DFT results

Compound; Space group; System; Functional; Remark; Result
AgBi2InS5; Cmc21, No. 36; holes; r2SCAN + SOC; The undoped crystal's own electrons and holes change the coefficient by 10 μV/K or more up to 10¹⁸ per cm³ at 900 K, and the second set's often at heavier doping and lower temperature too. Those values hang on the gap, and on giving electrons and holes the same relaxation time. r2SCAN usually makes a gap too narrow. HSE06 gives these bands a gap of 1.51 eV; "peak thermoelectric power factor per relaxation time at 300 K 7.2 ×10¹⁰ W/(m K² s); peak thermoelectric power factor per relaxation time at 600 K 15 ×10¹⁰ W/(m K² s); peak thermoelectric power factor per relaxation time at 900 K 19 ×10¹⁰ W/(m K² s)"
Cs2LiLa(BO3)2; Pbcm, No. 57; -; r2SCAN meta-GGA; -; "cesium phonon band centre 70 1/cm; lithium phonon band centre 442 1/cm; lanthanum phonon band centre 133 1/cm; boron phonon band centre 893 1/cm; oxygen phonon band centre 433 1/cm"
Ce3CuSiS7; P63, No. 173; at 300 K; r2SCAN meta-GGA; -; "phononic part of the thermal conductivity 2.3 W/mK; lattice thermal conductivity without isotope scattering 2.4 W/mK; lattice thermal conductivity including grain-boundary scattering (100 nm grains) 1.5 W/mK; thermal diffusivity of the lattice 1.4 mm²/s; constant-volume heat capacity 1.69 MJ/(m³ K); mode-heat-capacity-weighted average anharmonic linewidth as a percentage of frequency 1.8"
BaAg; Pnma, No. 62; -; r2SCAN meta-GGA; -; "maximum phonon frequency 97 1/cm; first moment of the normalized phonon density of states 66 1/cm; Debye temperature θ_D from the average phonon frequency 127 K; max. phononic bandgap width 0 1/cm; zero-point energy 12.3 meV atom⁻¹; isochoric specific heat capacity (298 K) 0.202 J/(g K)"